Within LDA, CdPtTaLi (F-43m, #216) is found to have a CBM effective mass of 2.22 m₀. Cs2Li2SeTe (P4mm) was studied in HSE06, where its CBM effective mass equals 0.27 m₀. Within PBEsol, CsRbZnS (F-43m) is found to have a CBM effective mass of 0.33 m₀. GaInSc2O6 (P-3m1, #164) was studied in WC, where its CBM effective mass equals 0.29 m₀. Within MS0, Na4KRb3S4 (I4mm, #107) is found to have a CBM effective mass of 0.32 m₀. Within r2SCAN, SnIn2SrO6 (R3, #146) is found to have a CBM effective mass of 0.25 m₀. BaAsH (P21/m, #11) was studied in MGGAC, where its CBM effective mass equals 0.47 m₀. Within PBEsol, GaLaSe2 (Pmn21, #31) (remark: doubtful) is found to have a CBM effective mass of 0.52 m₀.